Calculated properties

DFT (r2SCAN) gives a Cs2Bi4Se7(101) slab in P2_1/m a surface energy of 0.24 J/m².

DFT (r2SCAN) gives CaMg2Sc2O6 in Cmcm a shear modulus of 95 GPa and a Young's modulus of 238 GPa.

DFT (r2SCAN) gives Be7ZnSn8Sb16 in I-4 a shear modulus of 33 GPa and a Young's modulus of 82 GPa.

DFT (PBEsol) predicts that NiAs-type PtBi in P6_3/mmc has a net moment of 0.00 μB per atom.

hybrid DFT (HSE06) gives InGaSnO5 in Pnma a volume of 12.9 Å³ per atom.

r²SCAN+rVV10 predicts that CaTm2Te4 in P2/m has a shear modulus of 26 GPa and a Young's modulus of 63 GPa.

DFT (r2SCAN) predicts that the (110) surface of vasilite (Pd16S7) has an adsorption energy of whole H2O in r2SCAN of -0.90 eV.

DFT (r2SCAN) predicts that the (110) surface of MgCoAl4 in Cmcm has a work function of 3.84 eV.

DFT (r2SCAN) predicts that Y4CoCu3 in Pmm2 has a density of 5.92 g/cm³, an energy above competing phases of 28 meV/atom, a cohesive energy of 4.29 eV/atom and a states at Fermi level of 0.68 per eV per atom.

hybrid DFT (HSE06) gives AgCu3Rh4(SO4)8 in C2/m a volume of 13.2 Å³ per atom.

DFT (r2SCAN) predicts that Zr3Cu4Ge2 in P-62m has an energy of formation of -0.53 eV per atom.

DFT (r2SCAN) predicts that ErZnAsO in P4/nmm has a density of 7.99 g/cm³ and an energy above competing phases of -15 meV/atom.